Calculated properties

Q: What does r2SCAN+rVV10 give for CsCuI4Sr (P2_1/m)?
A: The atomic volume is 39.5 A^3/atom.